| crystal | space group | system | theory | remark | surface energy γ [J/m²] |
|---|---|---|---|---|---|
| hexagonal Rb₃Bi(101̄1) surface | P6₃/mmc, No. 194 | - | r2SCAN+rVV10 | - | 0.2 |
| MgCdGe₂P₄(116) surface | I4̄, No. 82 | - | r2SCAN | - | 0.8 |
| In₃VO₆(213̄1) surface | R3̄, No. 148 | - | r2SCAN+U | may be polar | 1.2 |
| ScIrCu(101) surface | Imma, No. 74 | - | r2SCAN | - | 1.9 |
| MnBe₂Si(0001) surface | R3m, No. 160 | - | r2SCAN | - | 1.5 |
| Sc₈C₅(100) surface | C2/m, No. 12 | - | r2SCAN+rVV10 | - | 1.5 |
| Ag7CuCr8Hf8S32 | Fmm2 | (110) surface | r2SCAN | - | 0.6 |
| Ba₃SrNb₂O₉(101̄3) surface | P6₃/m, No. 176 | - | r2SCAN | may be polar | 1.0 |
| cubic spinel AgIn₅S₈(100) surface | F4̄3m, No. 216 | - | r2SCAN | - | 0.4 |
| Sr₁₆Rh₈Ta₇AsO₄₈(110) surface | I4/m, No. 87 | - | r2SCAN | may be polar | 1.4 |
| NbMo(111) surface | Fd3̄m, No. 227 | - | r2SCAN | - | 3.0 |
| Ti6ON | P-31c | (11-23) surface | r2SCAN | - | 2.2 |